crystal; system; theory; remark; result
PH3 adsorbed on Si(111), with one OH on each top Si atom; coverage 0.87 per nm², intact; RPBE-D3//r²SCAN+rVV10; "not checked against measurements; an idealized termination"; adsorption energy (negative if bound) -0.26 eV
Si2Cl6 on Si-terminated IrSi(011) (cell axes b < a < c) pre-covered with 7.6 Si/nm²; 1.57 nm² of surface per periodic cell; RPBE//rev-vdW-DF2; the same calculation in rev-vdW-DF2 missed its lab check on clean surfaces; "adsorption energy E_ads (negative = bound) 0.50 eV; coverage-induced change in adsorption energy from the clean surface (positive if weaker) 0.09 eV"
atomic I adsorbed on Ru(0001) precovered with 2.9 tmm per nm²; 1.02 nm² cell, tmm: trimethylenemethane; rev-vdW-DF2; this method missed its lab check on clean surfaces; "adsorption energy E_ads (negative = bound) -3.13 eV; coverage-induced change in adsorption energy from the clean surface (positive if weaker) 0.57 eV"
MoCl4(ads) on Mo3Si(110) (Si-term., 3.7 N(CH3)2/nm² preadsorbed); 1.35 nm² of surface per periodic cell; rev-vdW-DF2; "this method missed its lab check on clean surfaces; the layer rearranges into a higher form than its reference, and a lower one may exist; the search may have missed a lower arrangement of the layer"; adsorption energy E_ads (negative = bound) -2.77 eV
Al(N(CH3)2)2(Me-amd) adsorbed on Al/Cu-terminated θ-CuAl2(101); Me-amd: N,N'-dimethylacetamidinate; r²SCAN+rVV10//rev-vdW-DF2; the same calculation in rev-vdW-DF2 missed its lab check; "adsorption energy E_ads (negative = bound) -2.54 eV; formation energy w.r.t. Al(s) + CH4(g) + NH3(g) + H2(g) 5.22 eV"
B2H6 on clean Pd(111); 0.95 intact molecules per nm²; rev-vdW-DF2; "the same calculation in r2SCAN+rVV10 missed its lab check; at best metastable, as a reacted form is lower in r2SCAN+rVV10"; adsorption energy (negative if bound) -0.70 eV
atomic I on PF3-precovered Ir(111) (2.9 PF3/nm²); 1.03 nm² of surface per periodic cell; rev-vdW-DF2; this method missed its lab check on clean surfaces; "adsorption energy E_ads (negative = bound) -3.07 eV; coverage-induced change in adsorption energy from the clean surface (positive if weaker) 0.05 eV"
acetic acid adsorbed on β-Si3N4(0001) with 6.0 Si-H and 6.0 NH per nm²; coverage 0.67 per nm², intact; HSE06-D3//r²SCAN+rVV10; not checked against measurements; adsorption energy (negative if bound) -0.56 eV
atomic iodine adsorbed on the Si-terminated (10-12) surface of NbSi2 with 7.8 preadsorbed fluorine atoms per nm²; 1.53 nm² of surface per periodic cell; rev-vdW-DF2; "this method missed its lab check on clean surfaces; the surface itself rearranges; the layer has a lower arrangement that the search missed"; "adsorption energy E_ads (negative = bound) -2.71 eV; coverage-induced change in adsorption energy from the clean surface (positive if weaker) 0.10 eV"
octafluorocyclobutane adsorbed on fluorinated anatase TiO2(101), with 5.2 terminal F and 5.2 bridging F per nm²; 0.86 intact molecules per nm²; rev-vdW-DF2//r²SCAN+rVV10; not checked against measurements; adsorption energy (negative if bound) -0.23 eV
SiH3CH3 adsorbed on the Cl-precovered Si-terminated C54-TiSi2(111) surface (10.3 Cl/nm²); 1.36 nm² of surface per periodic cell; r²SCAN+rVV10//rev-vdW-DF2; "the same calculation in rev-vdW-DF2 missed its lab check on clean surfaces; the surface itself rearranges; the layer rearranges into a lower form than its reference; may include a further rebuilding of the surface"; adsorption energy E_ads (negative = bound) -0.25 eV
Co(Me-amd)2 adsorbed on Si-terminated CoSi2(111) precovered with 2.0 Me-amd per nm²; 1.49 nm² cell, Me-amd: N,N'-dimethylacetamidinate; RPBE//rev-vdW-DF2; "the same calculation in rev-vdW-DF2 missed its lab check on clean surfaces; the layer rearranges into a higher form than its reference, and a lower one may exist"; "adsorption energy E_ads (negative = bound) 0.90 eV; coverage-induced change in adsorption energy from the clean surface (positive if weaker) 2.69 eV"
Si2Cl6 on Cp-covered CoSi(100) (mixed Co/Si termination, initially 1.9 Cp ligands per nm²); 1.56 nm² of surface per periodic cell; rev-vdW-DF2; this method missed its lab check on clean surfaces; adsorption energy E_ads (negative = bound) -1.92 eV
HCOOH on Mo(321) at an initial Cp coverage of 2.4 nm⁻²; 1.67 nm² of surface per periodic cell; rev-vdW-DF2; "this method missed its lab check on clean surfaces; the layer has a lower arrangement that the search missed"; adsorption energy E_ads (negative = bound) -1.63 eV
CO adsorbed on GaN(10-10), with one OH on each top Ga and one H on each top N; coverage 1.01 per nm², intact; ωB97M-V//r²SCAN+rVV10; "not checked against measurements; at best metastable, as a reacted form is lower in r2SCAN+rVV10"; adsorption energy (negative if bound) -0.22 eV
CH3NC(CH3)NCH2* on NiSi(010) (Ni/Si termination, cell with b < a < c); -; optB88-vdW//rev-vdW-DF2; the same calculation in rev-vdW-DF2 missed its lab check; "adsorption energy E_ads (negative = bound) -3.83 eV; formation energy w.r.t. CH4(g) + NH3(g) + H2(g) 2.19 eV"
atomic F adsorbed on Al-terminated Al3Ta(110) precovered with 8.6 C per nm²; 1.4 nm² cell; r²SCAN+rVV10//rev-vdW-DF2; "the same calculation in rev-vdW-DF2 missed its lab check on clean surfaces; the surface itself rearranges; the layer rearranges into a lower form than its reference; an adsorbed state may be short-lived; the layer has a lower arrangement that the search missed; may include a further rebuilding of the surface"; adsorption energy E_ads (negative = bound) -6.67 eV
I* on Si-terminated TaSi2(10-12) pre-covered with 11.8 Si nm⁻²; 1.53 nm² of surface per periodic cell; r²SCAN+rVV10//rev-vdW-DF2; the same calculation in rev-vdW-DF2 missed its lab check on clean surfaces; adsorption energy E_ads (negative = bound) -2.71 eV
CH3 adsorbed on an aluminum-terminated RuAl(100) slab precovered with 13.0 fluorine atoms per nm²; 1.07 nm² of surface per periodic cell; optB88-vdW//rev-vdW-DF2; "the same calculation in rev-vdW-DF2 missed its lab check on clean surfaces; the surface itself rearranges; the layer rearranges into a higher form than its reference, and a lower one may exist"; "adsorption energy E_ads (negative = bound) -1.46 eV; coverage-induced change in adsorption energy from the clean surface (positive if weaker) 0.92 eV"
ZrCl4 on AlN(10-10) where each outermost Al holds one NH2 and each outermost N holds one H; 1.08 intact molecules per nm²; ωB97M-V//r²SCAN+rVV10; not checked against measurements; adsorption energy (negative if bound) -2.32 eV
MgCp2 adsorbed on hydroxylated monoclinic HfO2(001), with 7.6 bridging OH per nm²; coverage 0.95 per nm², intact; HSE06-D3//r²SCAN+rVV10; "not checked against measurements; partly dissociated, with a bond stretched by over 18%"; adsorption energy (negative if bound) -1.42 eV
ZnEt2 adsorbed on bare tetragonal SrTiO3(001), TiO2-ended; 0.83 intact molecules per nm²; HSE06-D3//r²SCAN+rVV10; "not checked against measurements; the real surface's reconstruction is left out; at best metastable, as a reacted form is lower in r2SCAN+rVV10"; adsorption energy (negative if bound) -1.82 eV
NF3 on alpha-cristobalite SiO2(101) bearing 4.9 surface F per nm²; 0.61 intact molecules per nm²; HSE06-D3//r²SCAN+rVV10; not checked against measurements; adsorption energy (negative if bound) -0.13 eV
adsorbed CH2CCHCCH on Al-terminated NiAl(100); -; RPBE//rev-vdW-DF2; the same calculation in rev-vdW-DF2 missed its lab check; "adsorption energy E_ads (negative = bound) -3.36 eV; E_f (vs. CH4(g), H2(g)) 6.29 eV"
Si2Cl6 adsorbed on Ge(100)-(2×1), with one OH and one H on each dimer, and every OH on the same side of the row; coverage 0.78 per nm², intact; ωB97M-V//r²SCAN+rVV10; "not checked against measurements; partly dissociated, with a bond stretched by over 18%"; adsorption energy (negative if bound) -0.92 eV
Si3H8/RhSi(011) (MnP-type, b < a < c setting, Si-terminated) with 7.6 Cl/nm² preadsorbed; 1.58 nm² of surface per periodic cell; RPBE//rev-vdW-DF2; "the same calculation in rev-vdW-DF2 missed its lab check on clean surfaces; an adsorbed state may be short-lived"; adsorption energy E_ads (negative = bound) 0.20 eV
Al(CH3)3_ad on the CoAl(110) facet terminated by both Al and Co and already bearing CO at a surface density of 6.6 nm⁻²; 0.91 nm² of surface per periodic cell; r²SCAN+rVV10//rev-vdW-DF2; "the same calculation in rev-vdW-DF2 missed its lab check on clean surfaces; an adsorbed state may be short-lived; the slab's lower magnetic state isn't used"; adsorption energy E_ads (negative = bound) -0.83 eV
HCOOH(ads) on Rh(111) at a preadsorbed hfac coverage of 1.3 nm⁻²; 1.57 nm² cell, hfac: hexafluoroacetylacetonate; rev-vdW-DF2; this method missed its lab check on clean surfaces; adsorption energy E_ads (negative = bound) -0.88 eV
aniline adsorbed on fluorinated hexagonal La2O3(0001), with 15.0 F per nm²; 0.83 intact molecules per nm²; rev-vdW-DF2//r²SCAN+rVV10; "not checked against measurements; one of several forms of this termination; the surface is metastable, as it has a lower form"; adsorption energy (negative if bound) -1.03 eV
SiH3CH3 adsorbed on Si-terminated PtSi(011) (axes b < a < c) precovered with 4.4 PF3 per nm²; 1.58 nm² of surface per periodic cell; RPBE//rev-vdW-DF2; "the same calculation in rev-vdW-DF2 missed its lab check on clean surfaces; the layer rearranges into a lower form than its reference; the search may have missed a lower arrangement of the layer"; "adsorption energy E_ads (negative = bound) 0.12 eV; coverage-induced change in adsorption energy from the clean surface (positive if weaker) -0.05 eV"
ZnEt2 adsorbed on hydroxylated monoclinic ZrO2(-111), with 2.3 terminal OH, 2.3 bridging OH and 2.3 H2O per nm²; 0.75 intact molecules per nm²; r²SCAN+rVV10; not checked against measurements; adsorption energy (negative if bound) -1.09 eV
HCOOH on clean InP(110); 0.68 intact molecules per nm²; rev-vdW-DF2//r²SCAN+rVV10; the same calculation in r2SCAN+rVV10 missed its lab check; adsorption energy (negative if bound) -0.80 eV